{"formula": "amorphous indium gallium zinc oxide with an atomic ratio of In:Ga:Zn = 5:1:6", "case": "O atom (neighbours In at 2.09 Å (which has 5 O), In at 2.18 Å (6 O), In at 2.21 Å (5 O), Zn at 2.25 Å (4 O)), quenched configuration 3, free of defects, after an energy-lowering rearrangement, broadening width 1 eV, measured ZnO peak used as the energy calibration standard", "xc": "r2SCAN with a full core hole", "remark": "such values missed their lab check; a learned potential made the glass", "onset of the O K-edge absorption (where the cross-section reaches 0.25 Mb) [eV]": 531.39, "centroid of the O K-edge absorption (over 528 to 548 eV) [eV]": 538.08, "peak energy of the O K-edge absorption (1st of 2 peaks) [eV]": 533.1, "peak energy of the O K-edge absorption (2nd of 2 peaks) [eV]": 536.7}
{"formula": "Cp-covered Pt(111)", "case": "A = 1.29 nm²", "xc": "optB88-vdW//rev-vdW-DF2", "remark": "not checked against measurements", "mean formation energy per adsorbate (0.8 per nm², against CH4(g) and H2(g)) [eV]": 4.05, "mean formation energy per adsorbate (1.6 per nm², against CH4(g) and H2(g)) [eV]": 4.20, "mean formation energy per adsorbate (2.3 per nm², against CH4(g) and H2(g)) [eV]": 4.24, "mean formation energy per adsorbate (3.1 per nm², against CH4(g) and H2(g)) [eV]": 4.47}